Simulation summary

Crystal & Functional & Remark & Result \\
\hline
Th (111) [Fm-3m]/Ru (0001) [P6$_3$/mmc] interface, fit 2 & r2SCAN+rVV10 & - & interface separation energy 4.26 J m⁻²; minimum interfacial distance 2.60 Å; work function of Th minus that of Ru -1.56 eV \\
Pnma Cd2GeAs4(101) on Fd-3m Si(100), fit 2 & r2SCAN+rVV10 & - & interface separation energy 1.11 J m⁻²; minimum interfacial distance 2.40 Å; interfacial dipole -0.358 eV \\
Ti$_2$InN (10-10) [P6$_3$/mmc]/Te (10-10) [P3$_1$21] interface & r2SCAN+rVV10 & this method failed a lab check: work of separation & interface separation energy 1.09 J m⁻² \\
RuSb$_2$ (110) [Pnnm]/Si$_3$N$_4$ (10-10) [P31c] interface & r2SCAN+rVV10 & - & interface separation energy 1.44 J m⁻²; minimum interfacial distance 2.04 Å; interfacial dipole 0.0111 eV \\